Simulation summary

* gaseous PbMe: PBE0-D3(BJ) (remark: spin-orbit coupling is treated only roughly) coordination bond length Pb-C, central atom to ligand 2.281 Å, q_IAO of the central Pb 0.29 e, Q_Bader of the central Pb 0.39 e
* gaseous PbMe2, name: dimethyllead: ωB97X-D3(BJ) lead–carbon distance (centre to ligand) 2.264 Å, carbon–lead–carbon angle 91 degrees